crystal  case  method  remark  result
(2×2)-O/Ru(0001) (0.25 ML, hcp hollow)  C atom (in C14H17Ru; bonded to 2 H and 2 C; one of 2 alike) of the adsorbed product of the step Ru(EtCp)2 → C14H17Ru* + H* (Ru(EtCp)2 dissociates at a C-H bond of an ethyl's CH3), at a coverage of 0.99/nm²  RPBE ΔSCF on r2SCAN+rVV10 geometries  not checked against measurements; the product may have lower forms  core-level C 1s binding-energy shift (relative to C bonded to 2 H and 2 C in gaseous Ru(EtCp)2, after adding the adsorbate-free surface's work function) -0.55 eV
dehydrated amorphous SiO2 with strained, exposed Si sites and 1.4 free OH/nm²  C atom (in C3H9HfO3; bonded to 3 H and O; C-O 1.40 Å; one of 2 alike) of reacted Hf(OMe)4 (split into C3H9HfO3 (on O and Si) and CH3O (on Si)), at a coverage of 0.69/nm²  HSE06 ΔSCF on r2SCAN+rVV10 geometries  not checked against measurements; one small patch, and a learned potential made the glass; the surface is metastable, as it has a lower form; other products may be lower  Eb(C 1s) − Eb(1s of C bonded to 3 H and O in gaseous Hf(OMe)4) -0.31 eV
hydroxylated monoclinic HfO2 (-111) facet with 2.3 terminal OH and 2.3 μ-OH groups per nm²  C atom (bonded to 3 H and Al; C-Al 1.98 Å) of intact adsorbed AlMe2Cl, at a coverage of 0.76/nm²  PBEsol ΔSCF on r2SCAN+rVV10 geometries  not checked against measurements  C 1s binding energy shift relative to C bonded to 3 H and Al in gas-phase AlMe2Cl -1.64 eV
Si(111), with one Cl on each top Si atom  C atom (in C2H6In; bonded to 3 H and In; one of 2 alike) of reacted InMe3 (split into C2H6ClIn (with Cl from the slab, with no bond to the surface) and CH3 (on Si)), coverage 0.87 per nm²  PBEsol ΔSCF on r2SCAN+rVV10 geometries  not checked against measurements; other products may be lower  C 1s core-level shift relative to C bonded to 3 H and In in gas-phase InMe3 -0.58 eV